Calculated properties

[DFT (r2SCAN)] Mo (molybdenum) [Im-3m, No. 229], ordered alloy formed by replacing 1 out of every 16 Mo atoms with As, neutral Mo15As supercell, space group Pm-3m, uniaxial tension along [100], transverse stresses relaxed: volume change (at 13.4% tensile strain) = 4.5 %, volume change (at 15% tensile strain) = 4.6 %, volume change (at 17.5% tensile strain) = 4.2 %
[r²SCAN+rVV10] OH-terminated α-cristobalite SiO2(101) with 4.9 OH nm⁻² as single silanols, reaction La-O-H* + LaCp3 → La-O-La(C5H5)2* + CpH (next cycle's ligand exchange; following O-H* + LaCp3 → O-La(C5H5)2* + CpH and then O-La(C5H5)2* + H2O → O-La(C5H5)(OH)* + CpH and then O-La(C5H5)(OH)* + H2O → O-La(OH)2* + CpH; the grafted La is bonded to two O and two OH of the surface), 1.63 nm² supercell (remark: the reference surface relaxed to a lower form; the starting fragment isn't quite the equation's): length of the new La-O bond in the product = 2.32 Å
[hybrid DFT (HSE06)] 3C-carborundum [F-43m, No. 216], vacancy-P pair (V(C)–P(Si)), 3C polytype, charge +2, spin 1/2, about C3v symmetry, nucleus: P with 3 C at 1.82 Å, part of the defect and with the most spin: net spin on the atom (in its Voronoi cell) = 0.339 electrons, net s spin on the atom (in its PAW sphere) = 0.050 electrons, net p spin on the atom (in its PAW sphere) = 0.202 electrons, net d spin on the atom (in its PAW sphere) = 0.002 electrons
[r²SCAN+rVV10//rev-vdW-DF2] overall reaction 5 Ti[N(CH3)2]4(g) + 12 SiHCl3(g) → Ti5Si3(s) + 9 SiCl4(g) + 20 CH3NCH2(g) + 16 H2(g) (remark: this method missed its lab check, putting depositions too far uphill): electronic reaction energy = 29.75 eV, reaction free energy with each gas at 1 bar (200 °C) = 8.62 eV, reaction free energy with each gas at 1 bar (300 °C) = 4.97 eV, reaction free energy with each gas at 1 bar (400 °C) = 1.28 eV
[harmonic transition-state theory on rev-vdW-DF2] HCOOH* dissociation to HCOO* and H* on Ru(0001) with 1.9 preadsorbed methylcyclopentadienyl groups per nm², surface cell area 1.59 nm² (remark: this method missed its lab check on clean surfaces' barriers): log10 of the forward rate constant in s⁻¹ (200 °C) = 12.0, log10 of the forward rate constant in s⁻¹ (300 °C) = 12.3, log10 of the forward rate constant in s⁻¹ (400 °C) = 12.4, log10 of the backward rate constant in s⁻¹ (300 °C, per site at unit coverages) = 0.0
[LC-ωPBE-D3(BJ)/SMD//B3LYP-D4] rupture of the Si–N bond of Si(NH2)3-N(SiH3)2 (a molecular model of silicon nitride) by the OH⁻ anion together with the N(CH3)4⁺ cation in water, with 3 extra water molecules treated explicitly, 1 mol L⁻¹ preassembled etchant, via an associative pathway (remark: this method missed its lab check; the change with temperature is unreliable; ωB97M-V's Si-N barriers are far below those from measured etch rates): log10 of the Eyring rate per bond in s⁻¹ (80 °C, 1 mol/L of preassociated etchant) = 2.8
[PBEsol ΔSCF on r²SCAN+rVV10 geometries] fluorinated monoclinic HfO2(001) surface with 7.6 bridging F atoms per nm², surface Hf atom (bonded to 4 O and 2 F, and to Cl of the adsorbate; 1.1 Å below the adsorbate-free surface's top heavy atom) beside intact adsorbed Cl2, adsorption density 0.95 nm⁻² (remark: its lab check passed, but had no case like this; one of several forms of this termination; the surface is metastable, as it has a lower form; its calibration, in a metal, may not carry over; less sure for a transition metal in a compound): core-level Hf 4f7/2 binding energy (from the vacuum level of the adsorbate-free surface, calibrated to one measured line) = 22.28 eV
[hybrid DFT (HSE06)] zinc-blende boron nitride, vacancy-Mg pair (V(N)–Mg(B)), charge +1, spin 1/2, about C3v symmetry, nucleus: B with 4 N at 1.55 to 1.57 Å, 2.58 Å from the atom with the most spin, mean of 3 alike (remark: in a test radical the isotropic part was over 25% off the all-electron value): isotropic ¹¹B hyperfine coupling a = 3.30 MHz, axial ¹¹B hyperfine coupling b (A∥ = a + 2b) = 0.73 MHz
[PBEsol on HSE06 geometries] diamond (carbon), S-B pair (S(C)–B(C)), Q = 0, S = 1/2, point group ~Cs: net spin on all the B atoms = 0.01 electrons, net spin on all the C atoms = 0.69 electrons, net spin on all the S atoms = 0.30 electrons
[HSE06+D3(BJ)//r²SCAN+rVV10] MgO(100)-supported Fe_2 cluster (bare support), unreacted on the surface (remark: the same calculation in r2SCAN+rVV10 missed its lab check; the heaped form may be barely stable, or a saddle): energy of the heaped or upright form less the flat-lying form = 0.30 eV
[r²SCAN+rVV10] a regular Hf-O bond near the interface of amorphous HfO2 on monolayer MoS2, 2.1 Å into the amorphous HfO2 from interface 1, total charge 0, reaction: Hf-O + HF → Hf-F + H-O (remark: one path at one site in one model; the start was held apart, and is no minimum; a doubtful saddle; no saddle lies above both ends; not checked against measurements): forward barrier = 0.00 eV
[DFT (r2SCAN)] TiSi2 [Cmcm], Cr migration by the vacancy mechanism, on Ti's site, paired with a vacancy of Ti, axes a < c < b: Bader charge of Cr (at the transition state) = 0.60 e, magnetic moment of Cr (at the transition state) = 1.91 μB, relaxation volume (at the transition state) = 0.6 Å³, shortest Cr-Si distance (at the transition state) = 2.49 Å, shortest Cr-Ti distance (at the transition state) = 3.03 Å
[hybrid DFT (HSE06)] interstitial O near the interface of Hf0.5Zr0.5O2/SiO2 on Si(001), 1.9 Å into the amorphous Hf0.5Zr0.5O2 from interface 2, the first interface of SiO2 with Hf0.5Zr0.5O2, bonded to 2 Hf + 1 O at charge 0, bonded to 2 Hf + 1 Zr at charge -2 (remark: one site in one model; one charge is only metastable; this method missed its lab check): transition level above valence band of Si (0/-2) = -1.30 eV, transition level below conduction band of Si (0/-2) = 2.43 eV, transition level above valence band of amorphous SiO2 (0/-2) = 2.17 eV, transition level below conduction band of amorphous SiO2 (0/-2) = 5.30 eV, transition level above valence band of amorphous Hf0.5Zr0.5O2 (0/-2) = 1.83 eV, transition level below conduction band of amorphous Hf0.5Zr0.5O2 (0/-2) = 3.48 eV
[DFT (r2SCAN)] sapphire (aluminum(III) oxide), Si-N pair (Si(Al)–N(O)), lowest-energy structure taken separately for each charge (remark: not checked against measurements): relaxation volume (charge -2, Fermi level at the valence band top) = 12.3 Å³, relaxation volume (charge -2, Fermi level at the conduction band bottom) = -3.6 Å³, slope of the formation energy with tensile biaxial strain in the (001) plane (charge -2, Fermi level at the valence band top) = -528 meV/%, slope of the formation energy with tensile strain under uniaxial stress along [100] (charge -2, Fermi level at the valence band top, minimum over orientations) = -195 meV/%, slope of the formation energy with tensile strain under uniaxial stress along [100] (charge -2, Fermi level at the valence band top, maximum over orientations) = -175 meV/%
[transition-state theory on RPBE with PBEsol's prefactor] Cl/Pd(100) (single adatom) (remark: the same calculation in r2SCAN+rVV10 missed its lab check on barriers; the slab's magnetism may be an artefact; only a scale, as the barrier is under 3 kT): rate per path of hopping in the easiest direction (25 °C) = 1.7e+11 s⁻¹, rate per path of hopping in the easiest direction (100 °C) = 2.8e+11 s⁻¹, rate per path of hopping in the easiest direction (250 °C) = 4.9e+11 s⁻¹, rate per path of hopping in the easiest direction (400 °C) = 6.8e+11 s⁻¹
[LDA on r²SCAN+rVV10 geometries] vacuum-separated ZrO2 (101) slab containing 8 cation planes and constructed from the non-centrosymmetric orthorhombic structure (space group Pca2_1), P ∥ c, 1×2 cell, 1 O²⁻ moved (P− face → P+ face) per 74 Å² (remark: not checked against measurements): vacuum level at the polarization's positive face minus that at its negative face = 0.19 eV